Computed values

[r2SCAN+rVV10] (2×2)-O/Ru(0001) (0.25 ML, hcp hollow), surface Ru atom (bonded to 9 Ru, and to O of the adsorbate; 1.2 Å below the adsorbate-free surface's top heavy atom) beside intact adsorbed Si(nPr)(OMe)3, coverage 0.57 per nm²: shortest bond length Ru-Ru = 2.58 Å, longest bond length Ru-Ru = 2.73 Å, bond length Ru-O (to the adsorbate) = 2.33 Å